First-principles data

DFT-HSE06 gives a neutral Si-on-vanadium antisite defect in V$_2$CSi in P6$_3$/mmc, No. 194 (32-site supercell, all Δμ = 0 relative to the elemental phases) (remark: doubtful: it includes the strain energy of another functional's geometry) a formation energy of 4.21 eV.

DFT-r2SCAN gives a neutral native C interstitial in Si$_3$CGe$_2$ in Imm2, No. 44 (30-site supercell, all Δμ = 0 relative to the elemental phases) a formation energy of 1.70 eV.

DFT (LDA) predicts that a neutral Sb vacancy (5-fold site) in Ti2ZnSb3 in P-4m2 (24-atom cell, from the pure elements) (remark: doubtful: it includes the strain energy of another functional's geometry) has a formation energy of 2.87 eV.

DFT-HSE06 predicts that a neutral N vacancy (site 6 of 6) in HfZr4TiN6 in P3m1 (36-atom cell, from the pure elements) (remark: doubtful: it includes the strain energy of another functional's geometry) has a formation energy of 3.32 eV.

optB88-vdW predicts that a neutral Sb vacancy (site 2 of 8) in InGa5Al2Sb8 in P1 (32-atom cell, from the pure elements) (remark: doubtful: it includes the strain energy of another functional's geometry) has a formation energy of 1.55 eV.

DFT-r2SCAN gives a neutral Ta vacancy in Hf$_2$Ta$_2$NbC$_5$ in I4/mmm, No. 139 (50-site supercell, all Δμ = 0 relative to the elemental phases) a formation energy of 4.57 eV.

PBEsol+D3(BJ) gives a neutral Cs vacancy in CsNa2H3 in Immm (30-atom cell, from the pure elements) (remark: doubtful: it includes the strain energy of another functional's geometry) a formation energy of 3.28 eV.

SevenNet-l3i5 (machine-learned potential) predicts that a neutral Ir vacancy in Ta$_2$NbIr in P4$_2$/mmc, No. 131 (32-site supercell, all Δμ = 0 relative to the elemental phases) has a formation energy of 4.00 eV.

DFT-HSE06 predicts that a neutral S-on-Si antisite defect in Ba$_2$SiS$_4$ in Ama2, No. 40 (28-site supercell, all Δμ = 0 relative to the elemental phases) has a formation energy of 4.54 eV.

DFT-r2SCAN predicts that a neutral Nb-on-Sn antisite defect in TiNbSn$_4$ in I4/mcm, No. 140 (24-site supercell, all Δμ = 0 relative to the elemental phases) has a formation energy of 1.09 eV.

DFT-r2SCAN predicts that a neutral Ga vacancy (site 6 of 7) in Ga$_7$AlTe$_4$Se$_4$ in P3m1, No. 156 (48-site supercell, all Δμ = 0 relative to the elemental phases) (remark: doubtful: it includes the strain energy of another functional's geometry) has a formation energy of 1.80 eV.

DFT-HSE06 predicts that the neutral Te vacancy (4-fold site) in monoclinic RuFeTe4 (ruthenium iron telluride) in #10 (24-atom cell, from the pure elements) (remark: doubtful: it includes the strain energy of another functional's geometry) has a formation energy of 3.53 eV.

r2SCAN+SOC gives a neutral Sn vacancy (site 2 of 4) in Sn4Ge2STe5 in P3m1 (36-atom cell, from the pure elements) (remark: doubtful: it includes the strain energy of another functional's geometry) a formation energy of 0.62 eV.

DFT-HSE06 predicts that a neutral vanadium vacancy in VNbCSn in P$\bar{6}$m2, No. 187 (32-site supercell, all Δμ = 0 relative to the elemental phases) (remark: doubtful: it includes the strain energy of another functional's geometry) has a formation energy of 2.45 eV.

optB88-vdW gives a neutral La vacancy (10-fold site) in La$_4$B$_2$N$_5$ in C2/m, No. 12 (33-site supercell, all Δμ = 0 relative to the elemental phases) (remark: doubtful: it includes the strain energy of another functional's geometry) a formation energy of 5.12 eV.

DFT-r2SCAN predicts that a neutral Bi vacancy (site 2 of 2) in Cs$_3$RbAg$_2$Bi$_2$ in Pm, No. 6 (32-site supercell, all Δμ = 0 relative to the elemental phases) has a formation energy of 2.67 eV.